Calculated properties

With r²SCAN+rVV10, we obtain for the reaction Si-O + HBr → Si-Br + H-O of one molecule with one Si-O bond in hydrogen-free silicon oxycarbide glass with 9 atomic percent carbon (simulated as Si₄₂C₁₀O₆₄) (at one 1.66 Å bond picked as typical, with the attacked Si bonded to 3 O and 1 C, and the leaving O to 2 Si at an angle of 129° to the bond, before the molecule comes) (remark: the glass is a bond-switching model) an atoms-in-molecules (AIM) charge on the Si undergoing attack of 3.14 e and a Bader charge of the leaving oxygen of -1.63 e.
Calculations on the reaction Si-Si + NH3 → Si-NH2 + H-Si of one molecule with one Si-Si bond in Si-rich a-SiN:H with 13 at.% H (Si₅₂N₅₆H₁₆ model) (at one 2.6 Å bond picked for a low transition state, with the attacked Si bonded to 2 N and 2 Si, and the leaving Si to 1 N and 3 Si at angles of 109°, 112° and 126° to the bond, before the molecule comes) with r²SCAN+rVV10 (remark: the glass is a bond-switching model) yield an atoms-in-molecules (AIM) charge on the Si undergoing attack of 1.58 e and a Bader charge of the leaving silicon of 0.91 e.
With r²SCAN+rVV10, we obtain for the reaction Si-C + HCl → Si-Cl + H-C of one molecule with one Si-C bond in a-SiCN:H with 21 at.% H (modeled as Si₄₆N₃₂C₂₆H₂₈) (at one 1.96 Å bond picked for a low transition state and as typical, with the attacked Si bonded to 2 N and 2 C, and the leaving C to 1 H and 3 Si at angles of 106°, 114° and 120° to the bond, in the product) (remark: the glass is a bond-switching model) an atoms-in-molecules (AIM) charge on the Si undergoing attack of 2.98 e, a Bader charge of the leaving carbon of -1.40 e, an AIM charge on the chlorine atom from the reactant molecule of -0.77 e and a q_Bader(transferred H) of 0.05 e.
With r²SCAN+rVV10, we obtain for the reaction Si-O + HBr → Si-Br + H-O of one molecule with one Si-O bond in Si₃₀C₁₀O₅₅H₃₀ supercell representing OSG (SiCOH) with 1 terminal methyl per 3 Si (at one 1.63 Å bond picked as typical, with the attacked Si bonded to 3 O and 1 C, and the leaving O to 2 Si at an angle of 144° to the bond, at the transition state) (remark: the glass is a bond-switching model; the attacked bond doesn't fully break; a higher saddle may lie on the way) an atoms-in-molecules (AIM) charge on the Si undergoing attack of 3.03 e, a Bader charge of the leaving oxygen of -1.53 e, an AIM charge on the bromine atom from the reactant molecule of -0.71 e and a q_Bader(transferred H) of 0.67 e.
Calculations on the reaction Si-Si + NH3 → Si-NH2 + H-Si of one molecule with one Si-Si bond in amorphous SiOₓ with x = 1.75 (modelled as Si40O70) (at one 2.37 Å bond picked for a low transition state, with the attacked Si bonded to 2 O and 2 Si, and the leaving Si to 3 O and 1 Si at angles of 103°, 112° and 117° to the bond, before the molecule comes) with r²SCAN+rVV10 (remark: the glass is a bond-switching model) yield an atoms-in-molecules (AIM) charge on the Si undergoing attack of 1.88 e and a Bader charge of the leaving silicon of 2.36 e.
With r²SCAN+rVV10, we obtain for the reaction Si-C + HBr → Si-Br + H-C of one molecule with one Si-C bond in Si₄₀C₄₄H₆₀ model of a-SiC:H at 42 at% H (at one 1.89 Å bond picked for a low product, with the attacked Si bonded to 4 C, and the leaving C to 1 H and 3 Si at angles of 84°, 113° and 116° to the bond, with the molecule beside it, before it reacts) (remark: the glass is a bond-switching model) an atoms-in-molecules (AIM) charge on the Si undergoing attack of 2.78 e, a Bader charge of the leaving carbon of -2.01 e, an AIM charge on the bromine atom from the reactant molecule of -0.12 e and a q_Bader(transferred H) of 0.11 e.
Calculations on the reaction Si-O + NH3 → Si-NH2 + H-O of one molecule with one Si-O bond in amorphous HfSiO4 (at one 1.59 Å bond picked as typical, with the attacked Si bonded to 4 O, and the leaving O to 1 Si and 1 Hf at an angle of 157° to the bond, with the molecule beside it, before it reacts) with r²SCAN+rVV10 (remark: a learned potential made the glass; other bonds change too) yield an atoms-in-molecules (AIM) charge on the Si undergoing attack of 3.24 e, a Bader charge of the leaving oxygen of -1.49 e, an AIM charge on the nitrogen atom from the reactant molecule of -1.31 e and a q_Bader(transferred H) of 0.45 e.
With r²SCAN+rVV10, we obtain for the reaction Si-O + HF → Si-F + H-O of one molecule with one Si-O bond in amorphous phase of La₂Si₂O₇ (at one 1.61 Å bond picked as typical, with the attacked Si bonded to 4 O, and the leaving O to 1 Si and 3 La at angles of 94°, 96° and 145° to the bond, at the transition state) (remark: a learned potential made the glass; other bonds change too; the attacked bond doesn't fully break) an atoms-in-molecules (AIM) charge on the Si undergoing attack of 3.22 e, a Bader charge of the leaving oxygen of -1.52 e, an AIM charge on the fluorine atom from the reactant molecule of -0.80 e and a q_Bader(transferred H) of 0.67 e.
Calculations on the reaction Si-O + HBr → Si-Br + H-O of one molecule with one Si-O bond in SiO₂ (amorphous, ordinary density, from bond switching) (at one 1.62 Å bond picked for a low transition state, with the attacked Si bonded to 4 O, and the leaving O to 2 Si at an angle of 122° to the bond, before the molecule comes) with r²SCAN+rVV10 (remark: the glass is a bond-switching model) yield an atoms-in-molecules (AIM) charge on the Si undergoing attack of 3.26 e and a Bader charge of the leaving oxygen of -1.61 e.
With r²SCAN+rVV10, we obtain for the reaction Si-CH3 + H2S → Si-SH + CH4 of one molecule with one Si-CH3 bond in organosilicate glass (SiCOH) with CH3/Si = 1 (Si₂₂C₂₂O₃₃H₆₆ model) (at one 1.84 Å bond picked as typical, with the attacked Si bonded to O at 1.63, O at 1.63, O at 1.63 and C at 1.84 Å, and the leaving C to 3 H and 1 Si at angles of 111°, 111° and 111° to the bond, at the transition state) (remark: the glass is a bond-switching model) an atoms-in-molecules (AIM) charge on the Si undergoing attack of 3.14 e, a Bader charge of the leaving carbon of -0.50 e, an AIM charge on the sulfur atom from the reactant molecule of -0.48 e and a q_Bader(transferred H) of 0.10 e.